{"compound": "cubic scandium sesquioxide", "system": "(Zr_Sc–N_O) defect complex, ground-state structure at each charge state q", "method": "r²SCAN", "remark": "the supercell may bias an open shell's anisotropy; not checked against measurements", "lowest (most negative or least positive) strain derivative of the formation energy among defect orientations, (001) biaxial tension, charge state +1, Fermi level at the valence band maximum [meV/%]": -70, "(dE_f/dε_∥)_max over orientations, (001) biaxial strain, tension positive, q = +1, EF = E_VBM [meV/%]": -34, "dE_f/dε for uniaxial stress ∥ [110] (ε > 0 in tension, q = +1, EF = E_VBM, min. over orientations) [meV/%]": -35, "max. dE_f/dε over orientations (uniaxial stress ∥ [110], tensile ε > 0, q = +1, EF = E_VBM) [meV/%]": -11}
{"compound": "gas-phase proton-transfer reaction Ta(CH₃O)₂(CH₃)Cl₂ + CH₃OH → Ta(CH₃O)₃Cl₂ + CH₄", "method": "PW6B95-D3(BJ)//ωB97X-D3(BJ)", "remark": "the same calculation in ωB97M-V missed its lab check on activation energies", "298 K activation enthalpy for the singlet channel measured from the separated-reactant asymptote [kJ mol⁻¹]": 6.7}
{"compound": "Ti at the Σ17 (410)[001] symmetric tilt grain boundary in fcc Cu", "system": "solute in place of Cu, solute density per area 1.26 nm⁻²", "method": "LDA + Landauer transport", "remark": "the same calculation in r2SCAN missed its lab check on pure metals' clean boundaries; what a magnetic solute adds depends strongly on the functional; the functionals differ on the solute's moment; may not be converged; its magnetic state is unsure", "solute-induced increase in specific grain boundary resistance [fΩ m²]": 0.168, "resistance-area product [fΩ m²]": 0.294, "average reflection probability R [%]": 25.1, "Landauer conductance divided by cross-sectional area [×10¹⁵ S/m²]": 0.8539}
{"compound": "the reaction CoCp(CO)2* → Co(cyclo[CCHCHCHCH])(CO)2* + H* on Si-terminated CoSi2(111) precovered with 6.1 Co per nm²", "system": "1.49 nm² cell", "method": "harmonic transition-state theory on optB88-vdW//rev-vdW-DF2", "remark": "the same calculation in rev-vdW-DF2 missed its lab check on clean surfaces' barriers; may be too fast, as any rise to the separated fragments isn't counted", "log10 of the probability of reaction per surface impingement from the gas at 300 °C": 0.0}
{"compound": "BiSbTe₃", "space_group": "P2/m", "system": "Mo_Sb, ordered alloy", "method": "HSE06", "remark": "this method missed its lab check", "only thermodynamically stable charge state [e]": 0.00}
{"compound": "non-crystalline Ga-Zn oxide of metal composition Ga:Zn = 1:1", "system": "O atom (bonded to 2 Ga and 1 Zn; 2.29 Å from the defect) at an O vacancy holding one H (charge +1; as H on metal; the missing O was bonded to 1 Ga and 3 Zn; nearest metals Zn at 1.7 Å, Zn at 2.0 Å, Ga at 2.1 Å, Zn at 2.9 Å and Ga at 3.4 Å)", "method": "r²SCAN", "remark": "such values missed their lab check; a learned potential made the glass", "¹⁷O C_Q [MHz]": 4.72, "asymmetry ηQ of the quadrupole coupling tensor": 0.67}
{"compound": "a free-standing (001) film of 6 cation layers cut from α-PbO2-type (Pbcn) TiO2", "system": "indexed on a 4.5 × 5.5 × 4.9 Å cell, 2×1 cell, with 3 H2O taken up on each face per 50 Å² cell", "method": "r2SCAN+rVV10", "remark": "not checked against measurements; sensitive to the arrangement of H", "abs(E_vac(top face) − E_vac(bottom face)) [eV]": 0.00, "ionisation energy change ΔIE from the bare film (bulk band-edge reference, two-face average) [eV]": -0.85}
{"compound": "polar orthorhombic (Pca21) Hf0.75Zr0.25O2 with Ti on 3.12% of the cation sites", "system": "stress-free, one quasi-random Hf23Zr8TiO64 cell", "method": "HSE06", "remark": "not checked against measurements", "unit-cell edge length a [Å]": 5.251, "unit-cell parameter b [Å]": 5.030, "c [Å]": 5.061}